Rh8Mo in I4/mmm (biaxially strained by -2% in the (001) plane) was studied in PET-OMAD-S (machine-learned potential), where its energy relative to the unstrained cell equals 16.68 meV/atom and its mean in-plane stress, positive in tension equals -10.08 GPa.